In2Al5As6Sb (space group Cm), neutral As vacancy (site 1 of 6), 42-atom cell; r2SCAN (remark: doubtful); net spin magnetization integrated over the cell: 1 μB
GeTi3O8 (space group P2/m), H substituting for O (site 1 of 4), 6.25% H; r2SCAN (remark: doubtful); net spin magnetization integrated over the cell: 0.499 μB; largest local magnetic moment (spin contribution): 0.296 μB
tetragonal RbKCaH4 (space group I4mm), neutral Ca vacancy, calculated in a cell of 35 atoms; AM05; net spin magnetization integrated over the cell: 2 μB; largest local magnetic moment (spin contribution): 0.680 μB
orthorhombic BaSrTa2O7 (space group Immm), substitutional N on the O site (site 4 of 5), substitution level 1/28; PBEsol; net spin magnetization integrated over the cell: 1 μB; largest local magnetic moment (spin contribution): 0.549 μB